Simulation summary

InTe2 (I4/m) by r2SCAN+rVV10 => V/N 34.0 Å³/atom
K3TiMnFeAs4 (Aem2) by r2SCAN+rVV10 => V/N 27.9 Å³/atom